Nb2SSe3 (P3m1, #156) was studied in HSE06+D3(BJ), where its theoretical electronic band gap equals 0.0 eV. Within r2SCAN+SOC, ZnZr3 (Pmm2) is found to have an average vF of 2.254 10⁵ m/s. Within HSE06, the Ca-Pd-Ag-Zn compound CaPd2AgZn2 (P-3m1, #164) is found to have a cell volume per atom of 19 Å3/atom. Within PET-OMAD-S (machine-learned potential), Zr3PdPt2Zn3In3 (Imm2, #44) (at 20 GPa) (remark: without LO-TO splitting) is found to have a highest optical phonon frequency at Γ of 255 1/cm. Within HSE06, Cu2ZnSiSeSTe2 (Cm, #8) is found to have a theoretical electronic band gap of 1.1 eV. Within r2SCAN, scandium zirconium tin nitride (ScZrSnN) (P63mc, #186) is found to have a formation energy from the elements of -1.3 eV per atom. Within r2SCAN, cadmium zinc sulfide (CdZn2S3) (P3m1, #156) (at 1.5 GPa) (remark: without LO-TO splitting) is found to have a highest optical phonon frequency at Γ of 350 1/cm. Within WC, magnesium zinc selenide (MgZnSe2) (P3m1, #156) (-3% uniaxial strain along [0001], other dimensions held) is found to have an elastic strain energy of 6.445 meV atom⁻¹ and a uniaxial tensile stress (negative in compression) of -2.737 GPa.